DFT results

DD-PBE0 on HSE06 geometries run on monoclinic HfO2, H–Nb complex (H_i–Nb_Hf), charge +1, spin 1/2, about C1 symmetry, nucleus: Nb with 7 O at 2.05 to 2.20 Å and 1 H at 2.33 Å, part of the defect and with the most spin (remark: transition-metal guests' couplings missed their lab check; the orbital term is left out, and may be large) finished: axial part (A∥ − A_iso)/2 of the niobium-93 hyperfine tensor = -102 MHz